First-principles data

triclinic As2OS2 (space group #1) was studied in r²SCAN+rVV10 shifted to the HSE06 gap, where its long-wavelength refractive index equals 2.64, its ε_inf equals 6.96, its refractive index at 589 nm equals 2.95, its birefringence in the long-wavelength limit equals 0.366, its optical birefringence at 589 nm equals 0.658 and its energy at which direct absorption first reaches 1 per micrometre equals 1.99 eV.